Simulation summary

| crystal | space group | system | theory | density of states within about 0.2 eV of the Fermi level [states/eV per atom] |
|---|---|---|---|---|
| Mg-Pd-Sn compound Mg4PdSn | I422, no. 97 | lattice parameters set to Mg4PdAl values | LDA | 0.409 |